Density, by material and method

FeAl6 (Cmcm)
- experiment: 3.45 g/cm³ (orthorhombic)
- experiment: 3.407 g/cm³ (X-ray)
- calculated, r2SCAN: 3.52 g/cm³
- calculated, OFR2: 3.53 g/cm³
- calculated, PBEsol: 3.501 g/cm³

orthorhombic OsB2 (Pmmn)
- experiment: 12.83 g/cm³ (orthorhombic, theoretical density)
- experiment: 12.828 g/cm³ (X-ray)
- calculated, PBEsol: 12.89 g/cm³
- calculated, PBE: 12.65 g/cm³
- calculated, r2SCAN: 12.81 g/cm³

CaMoO4 (I41/a)
- experiment: 4.3 g/cm³ (powellite)
- calculated, LDA: 4.555 g/cm³

mohite (Cu2SnS3)
- experiment: 4.708 g/cm³ (monoclinic, X-ray density)
- calculated, r2SCAN: 4.74 g/cm³
- calculated, PBEsol: 4.839 g/cm³
- calculated, LDA: 4.999 g/cm³

Na2O2 (P-62m)
- experiment: 2.55 g/cm³ (hexagonal)
- experiment: 2.6 g/cm³ (hexagonal)
- calculated, PBE: 2.524 g/cm³
- calculated, r²SCANh: 2.69 g/cm³
- calculated, r2SCAN: 2.67 g/cm³

CdI2 (P-3m1)
- experiment: 5.67 g/cm³ (α (C6))
- calculated, PBE: 4.8 g/cm³

alpha-W2C (P-3m1)
- experiment: 17.2 g/cm³ (Mo2C type, pycnometer)
- calculated, r2SCAN: 16.82 g/cm³
- calculated, r²SCAN+rVV10: 16.93 g/cm³
- calculated, PBEsol: 17.04 g/cm³

TlAlF4 (P4/mmm)
- experiment: 6.09 g/cm³ (tetragonal)
- calculated, PBEsol: 6.075 g/cm³
- calculated, r2SCAN: 6.08 g/cm³
- calculated, HSE06: 5.903 g/cm³

WS2 (P63/mmc)
- experiment: 7.51 g/cm³
- experiment: 7.7325 g/cm³ (molybdenite, 299 K, X-ray diffraction)
- experiment: 7.5 g/cm³ (hexagonal, 298 K)
- calculated, HSE06+D3: 8.19 g/cm³
- calculated, PBE+D3(BJ): 7.882 g/cm³

U3Co7B2 (P63/mmc)
- experiment: 12.73 g/cm³ (Dy3Ni7B2 type, X-ray diffraction)
- calculated, r2SCAN: 12.96 g/cm³

hexagonal LiCdBO3
- experiment: 4.5 g/cm³ (hexagonal, single crystal)
- calculated, r2SCAN: 4.56 g/cm³
- calculated, r²SCAN+rVV10: 4.62 g/cm³
- calculated, PBE: 4.39 g/cm³

cubic Laves phase ErAl2
- experiment: 6.203 g/cm³ (X-ray density)
- calculated, PBEsol: 6.212 g/cm³
- calculated, PBE: 6.011 g/cm³
- calculated, r2SCAN: 6.24 g/cm³

YbBr3 (R-3)
- experiment: 5.1 g/cm³ (FeCl3 type)
- experiment: 5.117 g/cm³ (trigonal)
- calculated, r²SCAN+rVV10: 5.25 g/cm³

Zn2MoO4(TeO3) (P21)
- experiment: 4.978 g/cm³ (monoclinic, from X-ray cell)
- calculated, HSE06: 4.82 g/cm³
- calculated, r2SCAN: 4.96 g/cm³

L12 TaIr3 (Pm-3m)
- experiment: 20.6 g/cm³ (approximate)
- calculated, r2SCAN: 21.24 g/cm³
- calculated, PBEsol: 21.45 g/cm³
- calculated, PBE: 20.84 g/cm³

SrRh2 (Fd-3m)
- experiment: 8.605 g/cm³ (Cu2Mg type (C15))
- calculated, PBE: 8.37 g/cm³
- calculated, r2SCAN: 8.56 g/cm³
- calculated, PBEsol: 8.79 g/cm³